Computed values

TiNbAl2 [#123] by GGA-PBEsol → formation enthalpy -0.38 eV atom⁻¹
MgSnHg2S4 [#121] by GGA-PBEsol → formation enthalpy -0.47 eV atom⁻¹
ordered Mo0.5W0.5O3 [#28] by r²SCAN → formation enthalpy -2.18 eV atom⁻¹
WTlOIBr3 [#8] by r2SCAN+rVV10 → formation enthalpy -1.15 eV atom⁻¹
chalcopyrite copper gallium telluride [#122] by LDA → formation enthalpy -0.21 eV atom⁻¹ [expt.: formation enthalpy = -168.2 kJ/mol, or -0.4358 eV/atom]
YScGe [#129] by vdW-DF3-opt2 → formation enthalpy -0.78 eV atom⁻¹
ZnSnAsSb [#160] by GGA-PBEsol → formation enthalpy -0.05 eV atom⁻¹
ordered Rb0.5Cs0.5Br [#166] by HSE → formation enthalpy -1.95 eV atom⁻¹
BaSr3Sn2S8 [#5] by MACE-MPA-0 (machine-learned potential) → formation enthalpy -1.41 eV atom⁻¹
LaAgMg5 [P4/mmm] by PBEsol+D3(BJ) → formation enthalpy -0.04 eV atom⁻¹
AlGa2PBi2 [#119] by HSE (remark: doubtful: it includes the strain energy of another functional's geometry) → formation enthalpy -0.10 eV atom⁻¹
Mg2CdHgSe4 [#121] by r²SCAN → formation enthalpy -0.98 eV atom⁻¹
Ga3AlN2P2 [#38] by MS1 → formation enthalpy -0.36 eV atom⁻¹
InGaTeS2 [#36] by r2SCAN+D3(BJ)+SOC → formation enthalpy -0.70 eV atom⁻¹
Sb2S2Te [#160] by rVV10 → formation enthalpy -0.29 eV atom⁻¹
CaNi2P4 [#139] by AM05 (remark: doubtful: it includes the strain energy of another functional's geometry) → formation enthalpy -0.66 eV atom⁻¹